DFT results

La4GeAsTe2 in P2/m (-0.5% biaxial strain in the (010) plane) was studied in PBEsol, where its D(E) averaged from about 0.2 eV below to about 0.2 eV above EF equals 0.334 states/eV per atom, its strain energy equals 0.584 meV/atom and its average in-plane normal stress (+ tensile, − compressive) equals -0.599 GPa.

Cd₄Hg₂SeTe₅ in Cm, monoclinic was studied in HSE06, where its theoretical min. direct gap equals 0.837 eV.

Cu₂GaPdZr₈ in P422, tetragonal was studied in PBEsol, where its D(E) averaged from about 0.4 eV below to about 0.4 eV above EF equals 1.205 states/eV per atom.

Mg₃Pb₂S₄Se₂Zn in P1, triclinic (+0.75% isotropic strain within the (001) plane) was studied in PET-OMat-S (machine-learned potential), where its strain energy equals 0.453 meV/atom and its average in-plane normal stress (+ tensile, − compressive) equals 0.356 GPa.

Within LDA, Ag₁₀AuPt in Cm, monoclinic is found to have a D(E) averaged from about 0.4 eV below to about 0.4 eV above EF of 0.293 states/eV per atom.

Al₅CuRh₄ in P4/mmm, tetragonal (+2.4% biaxial strain in (001), no Poisson relaxation) was studied in WC (remark: doubtful), where its D(E) averaged from about 0.2 eV below to about 0.2 eV above EF equals 0.321 states/eV per atom.

Within rev-vdW-DF2, Ga3AlSe2S2 in P3m1 (+2.4% uniaxial strain along [1-100]) is found to have an atomic volume of 24 A^3/atom.

Hg₂S₂SeZn in C2, monoclinic was studied in r2SCAN0 (remark: doubtful: it relaxed to a cell whose proportions differ from the given one's by over 8%), where its theoretical min. direct gap equals 2.948 eV.

SmIn2O4Cl in P4/mmm was studied in SOGGA, where its D(E) averaged from about 0.2 eV below to about 0.2 eV above EF equals 0.594 states/eV per atom, its spin polarization near the Fermi level equals 88.33 % and its largest local magnetic moment (spin contribution) equals 4.844 μ_B.

Hf3Pd5 in P4/mmm was studied in PBEsol, where its theoretical E_gap equals 0.0 eV.

AgCu₄Ir₃ in Cm, monoclinic (-0.5% isotropic strain within the (001) plane) was studied in PBEsol, where its D(E) averaged from about 0.2 eV below to about 0.2 eV above EF equals 1.050 states/eV per atom, its strain energy equals 0.614 meV/atom and its average in-plane normal stress (+ tensile, − compressive) equals -1.569 GPa.

Within PET-OMAD-S (machine-learned potential), AlAs₂Ga₄P₃ in Imm2, orthorhombic is found to have a Voigt–Reuss–Hill shear modulus of 41.51 GPa, an E_Hill of 104.7 GPa, a ν_VRH of 0.261, an empirical-model Hv of 6.268 GPa, a longitudinal wave velocity of the polycrystalline aggregate of 5.460 km s⁻¹ and an isotropic aggregate VS of 3.106 km s⁻¹.

Within PBEsol, CdBr3 in C2 is found to have an atomic volume of 35 A^3/atom.

Within PET-OMat-S (machine-learned potential), Ag₃HfTi in P4mm, tetragonal is found to have a compression modulus of 114 GPa.

C3H12GaN in R3m (at 4 GPa) was studied in LDA, where its theoretical min. direct gap equals 5.149 eV.

Within MS2, SeSnTeTl₂ in P2₁/m, monoclinic (remark: doubtful) is found to have an optical absorption threshold at 10 per micron of 1.016 eV.

Within LDA, Co₃NiPd₄ in Pmm2, orthorhombic (uniaxially strained by +1% along [010]) is found to have a D(E) averaged from about 0.2 eV below to about 0.2 eV above EF of 1.268 states/eV per atom, a spin polarization near the Fermi level of -77.25 % and a largest local magnetic moment (spin contribution) of 1.864 μ_B.

Al₂InN₄Y in P3m1, trigonal was studied in PBEsol, where its static dielectric constant κ equals 12.

Ag₃AuIn₈ in I4₁22, tetragonal was studied in HSE12, where its theoretical E_gap equals 0.0 eV.

AsB₄BiSb₂ in Amm2, orthorhombic was studied in RPA@r2SCAN, where its ΔEf equals 0.3 eV/atom.

Within EV93, BiSbOTe2 in Cmc21 is found to have a hole conductivity effective mass (directional harmonic mean) of 0.468 m_e.

Cd3Hg2S3Te2 in I-4m2 was studied in r2SCAN, where its softest optical mode frequency at q = 0 (negative if unstable) equals 14.58 cm⁻¹.

Within r2SCAN, CdPb₃SSe₃ in P4mm, tetragonal (+0.5% isotropic strain within the (001) plane) is found to have a length of lattice vector a of 4.289 Å, a lattice parameter c of 12.00 Å, a crystal density of 7.542 g/cc, an average nearest-neighbor distance ⟨dNN⟩ of 2.883 Å, a min. Cd–1NN distance of 2.716 Å and a maximum first-shell bond length around cadmium of 3.034 Å.

Hg₃MgSe₄ in Pc, monoclinic (uniaxially strained by +1% along [001]) was studied in BEEF-vdW, where its atomic volume equals 31 A^3/atom.

Within HSE06+D3, Bi₄Cl₄S₂SeTe in Cm, monoclinic is found to have a theoretical min. direct gap of 1.942 eV.

parawollastonite-type CdO₃Si (+2% [010] uniaxial strain, lateral dimensions fixed) was studied in PET-OMat-S+D3(BJ) (machine-learned potential), where its strain energy equals 3.170 meV/atom and its uniaxial stress (tension positive) equals 3.745 GPa.

Within r2SCAN+SOC, Ag₄Bi in C2/m, monoclinic is found to have an atomic volume of 20 A^3/atom.

OsCl4 in Cmmm (+2% biaxial strain in the (001) plane) was studied in r2SCAN+rVV10, where its largest local magnetic moment (spin contribution) equals 1.417 μ_B.

Mg₆O₈Ti in Fm3̄m, cubic (uniaxially strained by +2% along [001]) was studied in rigid-ion Morse (force field), where its atomic volume equals 10 A^3/atom.

PbCdSe2 in C2/m was studied in r2SCAN, where its ΔEf equals -0.6 eV/atom.

Al₆AsN₂P₃ in P3m1, trigonal was studied in B3LYP, where its theoretical min. direct gap equals 0.690 eV.

LuFeNS in P4/mmm was studied in r2SCAN (remark: not the ground state; doubtful: the run may have ended in a false, metastable or unconverged electronic or spin state), where its theoretical E_gap equals 0.0 eV.